Simulation summary

borophosphosilicate glass with three B and two P to 14 Si (modelled as Si28B6P4O75), reaction B-O + H2S → B-SH + H-O of one molecule with one B-O bond, at one 1.35 Å bond picked as typical, with the attacked B bonded to 3 O, and the leaving O to 1 B and 1 Si at an angle of 142° to the bond, at the transition state by r2SCAN+rVV10 (remark: the glass is a bond-switching model) -> Bader charge on B at the site of attack 2.27 e, QTAIM charge of the leaving O atom -1.49 e, atoms-in-molecules (AIM) net charge of the molecule's sulfur -0.39 e, net Bader charge on the transferring H 0.49 e
non-crystalline SiBCN with 8 atom % H (represented by Si28B24N54C8H10), reaction B-C + CH3OH → B-OCH3 + H-C of one molecule with one B-C bond, at one 1.6 Å bond picked as typical, with the attacked B bonded to 2 N and 1 C, and the leaving C to 4 B at angles of 108°, 118° and 119° to the bond, with the molecule beside it, before it reacts by r2SCAN+rVV10 (remark: the glass is a bond-switching model) -> Bader charge on B at the site of attack 2.16 e, QTAIM charge of the leaving C atom -2.48 e, atoms-in-molecules (AIM) net charge of the molecule's oxygen -1.19 e, net Bader charge on the transferring H 0.61 e
amorphous sp²-bonded BN, reaction B-N + H2S → B-SH + H-N of one molecule with one B-N bond, at one 1.41 Å bond picked for a low transition state, with the attacked B bonded to 3 N, and the leaving N to 3 B at angles of 112° and 123° to the bond, at the transition state by r2SCAN+rVV10 (remark: the glass is a bond-switching model; other bonds change too; the highest of 2 saddles; the attacked bond doesn't fully break) -> Bader charge on B at the site of attack 2.21 e, QTAIM charge of the leaving N atom -2.03 e, atoms-in-molecules (AIM) net charge of the molecule's sulfur -0.52 e, net Bader charge on the transferring H 0.45 e